Simulation summary

DFT-PBEsol run on cluster of 2 copper atoms on the (0001) face of α-Al2O3 fluorinated with 15.3 bridging fluorine atoms per square nanometer, lowest-lying isomer found, unreacted with the support (remark: the same calculation in r2SCAN+rVV10 missed its lab check) finished: E_b/n relative to isolated adatoms (positive = attractive) = 1.28 eV, energy to remove one atom from the cluster as an isolated adatom = 2.55 eV, energy per metal atom referenced to the bulk phase of the metal = 2.78 eV, cluster binding energy per atom with respect to atoms in vacuum (> 0 if bound) = 1.30 eV